DFT results

optB88-vdW run on VMoO5 (vanadyl molybdate) (P4/n), substitutional Fe on the vanadium site, 1 in 4 (remark: doubtful: the moment doesn't fit the electron count, so bands are partly filled on this k-mesh) finished: calculated widest gap in the density of states around E_F = 0.354 eV, calculated HOMO-LUMO gap = 0.000 eV [measured: undoped VMoO5 (P4/n): optical gap = 0.9 eV (direct allowed extrapolation, lower of two edges, photoacoustic spectroscopy)]
LAK run on WB2 (tungsten diboride) (R-3m), substitutional Ti on the W site, 25% Ti finished: N(E) within ~0.4 eV of E_F = 0.253 states/eV per atom
DFT-HSE06 run on SnGe4S2Se3 (R3m), (11-20) surface, 3.9 Å film finished: electron affinity χ = 3.69 eV
rVV10 run on Ge2SnF8 (C2/m), H substituting for F (site 3 of 3), 1 in 24 finished: calculated widest gap in the density of states around E_F = 3.148 eV, calculated HOMO-LUMO gap = 3.148 eV
DFT-PBEsol run on PdSe2 (palladium diselenide), film, in (11-20) orientation,, about 8 Å thick, with Mo for the outermost Pd finished: mean NN distance = 2.390 Å, thickness excluding van der Waals radii = 6.591 Å, distance from a substituted site to the nearest host atom in the film = 2.353 Å
DFT-r2SCAN run on Co7Ti4Ge6 (Im-3m), substitutional Re on the Ti site, 1 in 8 finished: substitution energy = 2.98 eV
TM run on ordered GaTe0.25Se0.75 (Pmn2_1), neutral Te vacancy defect, 32-atom cell, from the pure elements (remark: doubtful: it includes the strain energy of another functional's geometry) finished: formation energy = 2.68 eV
DFT-PBEsol run on Hg3Cd3Se2Te4 (P1), substitutional As on the Te site (4-fold site), 1 in 8 finished: substitution energy = 1.03 eV